First-principles data

crystal  symmetry  method  remark  formation energy from the elements [eV per atom]
cubic Al$_2$CTa$_3$  P4$_1$32  r²SCAN+rVV10  doubtful: it includes the strain energy of another functional's geometry  -0.5
tetragonal LaMgSn  P4/nmm  r²SCAN+SOC  -  -0.7